Computed values

gaseous BMe2Et; PBE0-D3(BJ); permanent electric dipole moment 0.05 D; highest occupied molecular orbital (HOMO) energy -8.10 eV; theoretical E_LUMO − E_HOMO 7.88 eV; zero-point vibrational energy (ZPVE) 371.7 kJ mol⁻¹; standard entropy S° at 298 K 355 J/(mol K); harmonic vibrational frequency of the most intense IR band 1325 1/cm
reaction cyclo[C(CH2CH3)CH2CH2CHCH]* → EtCpH* + H* on Ru(10-11), EtCpH: 1-ethylcyclopentadiene; r²SCAN+rVV10//rev-vdW-DF2 (remark: the same calculation in rev-vdW-DF2 missed its lab check); forward barrier Ea,fwd, referenced to the adsorbed reactant 0.13 eV
CH3C(C)(CH3)NH2* dissociation into CH3C(C)CH3* and NH2* on Mo(110); RPBE//rev-vdW-DF2; forward barrier Ea,fwd, referenced to the adsorbed reactant 0.74 eV
gaseous WOBr2, name: dibromooxotungsten; CCSD(T)//ωB97X-D3(BJ) (remark: not checked against measurements); anion VDE 2.12 eV
hydroxylated monoclinic ZrO2(-111) surface (4.5 bridging OH/nm²), surface Zr atom (bonded to 6 O, and to O of the adsorbate; 1.7 Å below the adsorbate-free surface's top heavy atom) beside intact adsorbed MeOH, 0.75 nm⁻² coverage; r²SCAN+rVV10 (remark: a bond of the surface opens); distance from Zr to its nearest bonded O neighbour 2.08 angstrom; largest bond length d(Zr–O) 2.24 angstrom; Zr–O bond length to the adsorbate 2.23 angstrom
[Ru(C2H2O2S)(H2O)4]⁺ in aqueous solution, octahedral, doublet, ligand bound by 1 carboxyl O and 1 thiol S; ligand, in any protonation state: thioglycolate; B3LYP-D4/C-PCM with no outer waters; highest normal-mode frequency (harmonic) 3807 1/cm
wurtzite GaN (P6_3mc), point defect Mn_Ga, charge +2, spin 1, about C3v symmetry, nucleus: Mn with 4 N at 1.81 Å, part of the defect and with the most spin; PBEsol on HSE06 geometries; ∫(ρ↑ − ρ↓) dV over the atom's Voronoi cell 1.781 electrons
the Al vacancy on Al-terminated D023 Al3Zr(110), ideal cut, lowest-energy termination; DFT (PBEsol) (remark: not checked against measurements); effective formation energy with chemical potentials set by the stoichiometric bulk crystal at 300 °C 0.71 eV
amorphous InGaZnO4, Ga atom (bonded to 5 O; 3.35 Å from the defect) at interstitial H (charge +1; as a hydroxyl; nearest metals In at 2.5 Å, In at 2.7 Å, Ga at 2.7 Å, Ga at 2.9 Å and In at 3.1 Å); r2SCAN meta-GGA (remark: such values missed their lab check; a learned potential made the glass); ⁷¹Ga C_Q 20.4 MHz; EFG tensor asymmetry 0.33
Hf(HI)NI2 on Hf/N-terminated HfN(100); rev-vdW-DF2; r(Hf–N) within the adsorbate 1.91 angstrom
dissociation of adsorbed C2H6 into adsorbed C2H5 and H on Rh(211); optB88-vdW//rev-vdW-DF2 (remark: not checked against measurements); energy of reaction with all species adsorbed separately -0.21 eV
α-cristobalite SiO2(101) slab bearing 4.9 single silanols (≡Si-OH) per square nanometer of surface, band of the bend of OH bonded to Si (mixed with the Si-O stretch of OH bonded to Si; the lower in wavenumber of 2 such; one mode per cell) at the reacting site before the step O-H* + HfBr4 → O-HfBr3* + HBr, slab model with a cell area of 1.6 nm²; r²SCAN+rVV10; relative weight of the specified vibration in the band 71 %
cleavage of the SO2–O bond in gas-phase SO3; r²SCAN-D4//ωB97X-D3(BJ) (remark: not checked against measurements); bond dissociation energy (BDE) at 0 K 3.73 eV
gaseous CoOI, name: iodooxocobalt; binary-encounter-Bethe (BEB) theory on Hartree-Fock orbitals with an ωB97M-V threshold (remark: not checked against measurements; its ionization threshold is unsure; Hartree-Fock's electronic state may differ from DFT's); maximum of the total ionization cross section σ_ion(E) for electron collisions 9.16 Å²; incident electron energy at maximum ionization cross section 66 eV
YNiAl (P-62m), r2SCAN structure; r²SCAN + Boltzmann transport with a constant mean free path (remark: this method missed its lab check; a component's sign depends on the scattering that is assumed; the bands' parts of the mean Hall coefficient nearly cancel, so unequal scattering could change even its sign; so anisotropic that a polycrystal's value can lie far from the mean); ordinary low-field Hall coefficient RH for B ∥ a at 295 K (negative for electrons) 0.775 ×10⁻¹⁰ m³/C; normal Hall coefficient at 295 K in a weak magnetic field parallel to c (negative for n-type conduction) -0.196 ×10⁻¹⁰ m³/C; orientation-averaged normal Hall coefficient at 295 K (low field, negative for n-type conduction) 0.451 ×10⁻¹⁰ m³/C
monoclinic P21/c ZrO2 with 6.25% cation-site Mg doping and 3.12% of O sites vacant for charge compensation, polar-phase (001) in-plane lattice, ε∥ = 0%, this phase in its lowest-energy epitaxial orientation, single quasirandom Zr30Mg2O62 supercell; HSE06 on r²SCAN+rVV10 geometries (remark: not checked against measurements); theoretical band-gap energy (counting any defect levels) 5.18 eV